According to rev-vdW-DF2, the band of the Si-N stretch of NH2 bonded to Si (mixed with the motion of the slab's own bonds; 4 modes per cell) at the reacting site after the step N-H* + HfCl4 → N-HfCl3* + HCl on α-cristobalite SiO2(101) at a coverage of 4.9 NH2 nm⁻² (cell area 1.6 nm²) (remark: not checked against measurements; one of several forms of this termination; the product may have lower forms) has an I_IR per cell (E ⊥ surface) of 62 km/mol.